DFT results

crystal & symmetry & functional & D(E) averaged from about 0.2 eV below to about 0.2 eV above EF [states/eV per atom] \\
\hline
AuBaGeZn2 & I4mm, No. 107 & v2-sregTM & 0.358 \\